First-principles data

1. Nb3W6Mo2 (C2/m): GGA-PBEsol θ$_{D}$ from the mean sound velocity 378.9 K
2. MoIr$_{2}$Co (Amm2): HSE calculated VBM–CBM gap 0.00 eV
3. Ba$_{2}$TiSnO$_{6}$ (P4/mmm), sheared by +5.4% between the [001] and [110] axes: HSE effective mass of electrons 0.39 m0
4. Sc$_{9}$Al$_{3}$O$_{2}$ (P$\bar{3}$m1): WC DOS within ~0.4 eV of E$_{F}$ 0.841 states/eV per atom